First-principles data

We ran PBEsol on an isolated Cu adatom on Cu(111) with 0.25 ML of Ru substituted into the surface layer (remark: the added element's arrangement is assumed) and found that its shortest distance to an Cu atom at the most stable adsorption site is 2.38 Å, its zad − z_top(clean) at the lowest-energy site is 1.87 Å, its Bader partial charge at the energetically preferred site is 0.09 e and its adatom local spin magnetic moment, magnitude, by Hirshfeld analysis at the energetically most favorable site is 0.00 Bohr magnetons.